{"formula": "monoclinic (P21/c) Hf0.5Zr0.5O2 with Sn on 18.8% of the cation sites", "case": "stress-free, one quasi-random Hf13Zr13Sn6O64 cell", "xc": "r2SCAN+rVV10", "Sn effective coordination number": 6.1, "mean bond length around Sn [angstrom]": 2.093, "Hf effective coordination number": 6.6, "mean bond length around Hf [angstrom]": 2.123, "Zr effective coordination number": 6.6, "mean bond length around Zr [angstrom]": 2.135}
{"formula": "antipolar Pbca-ZrO₂ with 18.8% of the host cations replaced by tin", "case": "stress-free, one quasi-random Zr26Sn6O64 cell", "xc": "r2SCAN+rVV10", "Sn effective coordination number": 6.8, "mean bond length around Sn [angstrom]": 2.132, "Zr effective coordination number": 6.8, "mean bond length around Zr [angstrom]": 2.149, "O effective coordination number": 3.5, "mean bond length around O [angstrom]": 2.144}